DFT results

Calculations on the reaction O-H* + Hf(OtBu)4 → O-Hf(OtBu)3* + tBuOH (Hf(OtBu)4 = tetrakis(tert-butoxo)hafnium) at a full inhibitor layer of butylphosphonic acid (bound by BuPO3H2 + OH* → PC4H10O3* + H2O; 3.4 per nm²) on amorphous SiO₂ with 4.1 OH per 100 Å² of surface (simulation cell cross-section 1.45 nm²) with ωB97M-V//r2SCAN+rVV10 (remark: not checked against measurements; from a constrained structure, not a true saddle; one patch of a glass that a learned potential made; other bonds change too; the slab has a lower form) yield a ΔE‡ relative to the separated reactants of 5.32 eV.